DFT results

* H–Si(100)(2×1) with one Si–H bond per dimer atom, surface Si atom (bonded to H and 2 Si, and to C of the adsorbate; 0.1 Å above the adsorbate-free surface's top heavy atom) beside reacted hexafluorobutadiene (split into C4F5 (on Si) and F (on Si)), 0.85 nm⁻² coverage: PBEsol ΔSCF on r2SCAN+rVV10 geometries (remark: its lab check passed, but had no case like this; other products may be lower) Si 2p3/2 core ionization energy (relative to the vacuum level of the surface with no adsorbate, calibrated using one experimental peak) 104.52 eV, XPS chemical shift of Si 2p3/2 from the substrate component 0.53 eV
* bare NiSi(010), in the setting Pnma, whose b is the shortest axis, surface Si atom (bonded to 4 Ni and Si, and to C of the adsorbate; 0.1 Å above the adsorbate-free surface's top heavy atom) beside reacted CF3 (split into CF2 (on Si) and F (on Si)), coverage 0.89 per nm²: RPBE ΔSCF on r2SCAN+rVV10 geometries (remark: its lab check passed, but had no case like this; the thin slab distorts; the surface is metastable, as it has a lower form; other products may be lower) binding energy of the Si 2p3/2 photoemission line (zero at the Fermi level, calibrated using one measured line) 99.25 eV, XPS chemical shift of Si 2p3/2 from the substrate component -0.43 eV
* β-Si3N4(0001) slab terminated by 6.0 NH2 and 6.0 NH per square nanometer of surface, Si atom (in Cl5Si2; bonded to 3 Cl and Si) of the adsorbed product of the step N-H* + Si2Cl6 → N-Si(SiCl3)Cl2* + HCl (SiCl3 = trichlorosilyl), 0.67 nm⁻² coverage: PBEsol ΔSCF on r2SCAN+rVV10 geometries (remark: its lab check passed, but had no case like this; the product may have lower forms) Si 2p3/2 core ionization energy (relative to the vacuum level of the surface with no adsorbate, calibrated using one experimental peak) 107.27 eV, XPS chemical shift of Si 2p3/2 from the substrate component 2.72 eV
* amorphous SiO2 surface with Si-CH3 species at an areal density of 4.1 nm⁻², surface Si atom (bonded to 2 O and C, and to O of the adsorbate; 1.8 Å below the adsorbate-free surface's top heavy atom) beside reacted atomic O (turned into CH3O (with CH3 from the slab, on Si)), 0.69 nm⁻² coverage: PBEsol ΔSCF on r2SCAN+rVV10 geometries (remark: its lab check passed, but had no case like this; one small patch, and a learned potential made the glass; other products may be lower) Si 2p3/2 core ionization energy (relative to the vacuum level of the surface with no adsorbate, calibrated using one experimental peak) 106.92 eV, XPS chemical shift of Si 2p3/2 from the substrate component -0.91 eV
* clean NiAl(110) slab, Si atom (in Cl3Si; bonded to 3 Cl, and to Ni of the surface) of reacted SiCl4 (split into Cl3Si (on Al and Ni) and Cl (on Al and Ni)), 1.08 nm⁻² coverage: PBEsol ΔSCF on r2SCAN+rVV10 geometries (remark: its lab check passed, but had no case like this; other products may be lower) binding energy of the Si 2p3/2 photoemission line (zero at the Fermi level, calibrated using one measured line) 101.57 eV
* O-precovered Ru(0001) (0.25 ML, hcp sites, 2×2), Si atom (in H4NSi3; bonded to H and N, and to O and 2 Ru of the surface; one of 2 alike) of reacted trisilylamine (split into H4NSi3 (on O and Ru) and 5 × H (on Ru)), 0.99 nm⁻² coverage: PBEsol ΔSCF on r2SCAN+rVV10 geometries (remark: its lab check passed, but had no case like this; other products may be lower) binding energy of the Si 2p3/2 photoemission line (zero at the Fermi level, calibrated using one measured line) 100.94 eV
* pristine CoSi2(111) terminated by a complete Si–Co–Si triple layer, surface Si atom (bonded to 3 Co and 3 Si, and to F of the adsorbate; level with the adsorbate-free surface's top heavy atom) beside reacted BF3 (split into BF2 (on Co) and F (on Si)), 0.91 nm⁻² coverage: PBEsol ΔSCF on r2SCAN+rVV10 geometries (remark: its lab check passed, but had no case like this; other products may be lower) binding energy of the Si 2p3/2 photoemission line (zero at the Fermi level, calibrated using one measured line) 99.85 eV, XPS chemical shift of Si 2p3/2 from the substrate component 0.28 eV
* clean (001)-oriented C54 TiSi2 surface, Si atom (bonded to 3 H and N, and to Si and Ti of the surface) of intact adsorbed trisilylamine, 0.64 nm⁻² coverage: PBEsol ΔSCF on r2SCAN+rVV10 geometries (remark: its lab check passed, but had no case like this; the thin slab distorts; the surface is metastable, as it has a lower form; at best metastable, as a reacted form is lower; a bond of the surface opens) binding energy of the Si 2p3/2 photoemission line (zero at the Fermi level, calibrated using one measured line) 100.59 eV, XPS chemical shift of Si 2p3/2 from the substrate component 1.43 eV
* amorphous InGaZnO4 surface with OH at an areal density of 6.9 nm⁻², Si atom (bonded to 4 Cl, and to 2 O of the surface) of intact adsorbed SiCl4, 0.86 nm⁻² coverage: PBEsol ΔSCF on r2SCAN+rVV10 geometries (remark: its lab check passed, but had no case like this; one small patch, and a learned potential made the glass; the surface is metastable, as it has a lower form; at best metastable, as a reacted form is lower) Si 2p3/2 core ionization energy (relative to the vacuum level of the surface with no adsorbate, calibrated using one experimental peak) 107.97 eV
* amorphous HfO2 surface with OH at an areal density of 6.7 nm⁻², Si atom (bonded to O and 3 C) of intact adsorbed SiMe3(OEt), 0.84 nm⁻² coverage: PBEsol ΔSCF on r2SCAN+rVV10 geometries (remark: its lab check passed, but had no case like this; one small patch, and a learned potential made the glass) Si 2p3/2 core ionization energy (relative to the vacuum level of the surface with no adsorbate, calibrated using one experimental peak) 105.72 eV
* gaseous hydroxytrimethylsilane (SiMe3(OH)), Si atom (bonded to O and 3 C), isolated molecule: PBEsol ΔSCF on r2SCAN+rVV10 geometries Si 2p3/2 binding energy (referenced to the vacuum level, calibrated to one measured line) 106.46 eV, Si 2p3/2 CLS relative to Si coordinated to 4 H in an isolated SiH4 molecule -0.64 eV
* clean RuAl(110) slab, Si atom (bonded to 3 H and N) of intact adsorbed SiH3(NiPr2), 1.00 nm⁻² coverage: PBEsol ΔSCF on r2SCAN+rVV10 geometries (remark: its lab check passed, but had no case like this; at best metastable, as a reacted form is lower; the hole is probably overscreened in this small cell; a charge-transfer final state, so the main line may lie higher) binding energy of the Si 2p3/2 photoemission line (zero at the Fermi level, calibrated using one measured line) 101.03 eV
* bare α-Al2O3 (0001) substrate, Si atom (in H5Si2; bonded to 2 H and Si, and to O of the surface) of reacted Si2H6 (split into H5Si2 (on O) and H (on Al)), 0.73 nm⁻² coverage: r2SCAN ΔSCF on r2SCAN+rVV10 geometries (remark: its lab check passed, but had no case like this; other products may be lower) Si 2p3/2 core ionization energy (relative to the vacuum level of the surface with no adsorbate, calibrated using one experimental peak) 106.97 eV